DFT results

| crystal | symmetry | system | theory | remark | surface energy γ [J m-2] |
|---|---|---|---|---|---|
| orthorhombic TiPdSi(010) slab | Pnma | 7.5 Å film | PET-OMAD-S+D3(BJ) (machine-learned potential) | - | 3.24 |
| MnPt2Cu6 | C2/m | (100) surface, 10.5 Å film | HSEsol | not the ground state; doubtful: it includes the strain energy of another functional's geometry | 1.76 |